Calculated properties

| compound | system | method | remark | Arrhenius activation energy of the reaction from the adsorbed state (250 °C) [eV] | log10 of the prefactor of the reaction from the adsorbed state in s⁻¹ (250 °C) | log10 of the rate constant of the reaction from the adsorbed state in s⁻¹ (250 °C) | log10 of the reverse rate constant in s⁻¹ (250 °C) | log10 of the reaction probability per collision (250 °C) |
|---|---|---|---|---|---|---|---|---|
| a-SiO$_2$ slab with 4.1 surface OH per nm² | reaction O-H* + InCp → O-In* + CpH (InCp = (cyclopentadienyl)indium) at a full inhibitor layer of (dimethylamino)trimethylsilane (bound by SiMe3(NMe2) + H* → SiC3H9* + C2H7N; 2.8 per nm²), supercell area 1.45 nm², p$_{gas}$ = 10 Pa | transition-state theory on r2SCAN+rVV10 | not checked against measurements; one patch of a glass that a learned potential made; the slab has a lower form; with estimated vibrations | 1.40 | 13.1 | -0.4 | 2.1 | -13.4 |